{"compound": "Ta4MoS8", "space_group": "P63/mmc", "method": "r2SCAN meta-GGA", "nearest-neighbour Ta–S distance [Å]": 2.45, "nearest-neighbour Mo–S distance [Å]": 2.47}
{"compound": "Ce2AtBr5", "space_group": "Pm", "method": "r2SCAN+U", "nearest-neighbour Ce–Br distance [Å]": 2.99, "nearest-neighbour Ce–At distance [Å]": 3.31}
{"compound": "Na2Ra2UO2S4", "space_group": "P-1", "method": "r2SCAN meta-GGA", "nearest-neighbour U–O distance [Å]": 1.90, "nearest-neighbour Na–O distance [Å]": 2.38, "nearest-neighbour U–S distance [Å]": 2.67, "nearest-neighbour Ra–O distance [Å]": 2.85}
{"compound": "Ag2CuMnF8", "space_group": "I-4m2", "method": "r2SCAN+U", "nearest-neighbour Cu–F distance [Å]": 1.80, "nearest-neighbour Mn–F distance [Å]": 1.83, "nearest-neighbour Ag–F distance [Å]": 2.27}
{"compound": "TlPbPmBr6", "space_group": "P-31c", "method": "r2SCAN+rVV10", "nearest-neighbour Pm–Br distance [Å]": 2.88, "nearest-neighbour Pb–Br distance [Å]": 3.02, "nearest-neighbour Tl–Br distance [Å]": 3.27}
{"compound": "Cs2Zr7CBr18", "space_group": "R-3", "method": "r2SCAN+rVV10", "nearest-neighbour Zr–C distance [Å]": 2.28, "nearest-neighbour Zr–Br distance [Å]": 2.68, "nearest-neighbour Cs–Br distance [Å]": 3.75}
{"compound": "CsPbVSe4", "space_group": "P2_1/m", "method": "r2SCAN+rVV10", "nearest-neighbour V–Se distance [Å]": 2.26, "nearest-neighbour Pb–Se distance [Å]": 3.00, "nearest-neighbour Cs–Se distance [Å]": 3.56}
{"compound": "NaNi(NO3)2", "space_group": "R-3", "method": "r2SCAN+U", "nearest-neighbour N–O distance [Å]": 1.28, "nearest-neighbour Ni–O distance [Å]": 2.07, "nearest-neighbour Na–O distance [Å]": 2.37}
{"compound": "Ba2RhF8", "space_group": "C2/m", "method": "r2SCAN meta-GGA", "nearest-neighbour Rh–F distance [Å]": 1.88, "nearest-neighbour Ba–F distance [Å]": 2.55}
{"compound": "Ca3La4", "space_group": "I4/mmm", "method": "r2SCAN meta-GGA", "smallest lanthanum–lanthanum separation d_min [Å]": 3.68, "smallest calcium–calcium separation d_min [Å]": 3.82}
{"compound": "LaY2Sb3", "space_group": "P-3m1", "method": "r2SCAN+rVV10", "nearest-neighbour Y–Sb distance [Å]": 3.11, "nearest-neighbour La–Sb distance [Å]": 3.23}
{"compound": "Pd3Bi2P", "space_group": "Cmcm", "method": "r2SCAN meta-GGA", "nearest-neighbour Pd–P distance [Å]": 2.26, "nearest-neighbour Pd–Bi distance [Å]": 2.71}
{"compound": "ZrTiSn", "space_group": "P4/nmm", "method": "r2SCAN meta-GGA", "smallest titanium–titanium separation d_min [Å]": 2.85, "nearest-neighbour Ti–Sn distance [Å]": 2.87, "nearest-neighbour Zr–Sn distance [Å]": 2.95}
{"compound": "Mg3Ag7Ga2", "space_group": "I4/mmm", "method": "r2SCAN meta-GGA", "nearest-neighbour Mg–Ag distance [Å]": 2.80, "nearest-neighbour Ag–Ga distance [Å]": 2.81, "smallest silver–silver separation d_min [Å]": 2.87}
{"compound": "Nb4Zn2C", "space_group": "Fd-3m", "method": "r2SCAN meta-GGA", "nearest-neighbour Nb–C distance [Å]": 2.24, "nearest-neighbour Nb–Zn distance [Å]": 2.61}
{"compound": "CrMnAl", "space_group": "I4mm", "method": "r2SCAN meta-GGA", "nearest-neighbour Cr–Mn distance [Å]": 2.58, "nearest-neighbour Mn–Al distance [Å]": 2.65}